First-principles data

Formula & Space group & Theory & Result \\
\hline
Li$_{4}$Mn$_{3}$Ti$_{5}$O$_{16}$ & P2$_{1}$, monoclinic & r²SCAN+U & mass per unit volume 3.84 g/cm3; energy above the lowest-energy combination of other phases 5 meV atom⁻¹ \\
Th$_{2}$PdSi$_{3}$ & Fmmm, orthorhombic & r²SCAN+rVV10 & mass per unit volume 8.74 g/cm3; energy above the lowest-energy combination of other phases -41 meV atom⁻¹; atomisation energy per atom 6.20 eV/atom; D(E$_{F}$) 0.31 per eV per atom \\
KCuSe & P6$_{3}$/mmc, hexagonal & r²SCAN+rVV10 & mass per unit volume 4.27 g/cm3; atomisation energy per atom 3.39 eV/atom \\
BiCdO$_{2}$Br & I4mm, tetragonal & r²SCAN+rVV10 & mass per unit volume 7.68 g/cm3; energy above the lowest-energy combination of other phases 45 meV atom⁻¹; atomisation energy per atom 3.48 eV/atom \\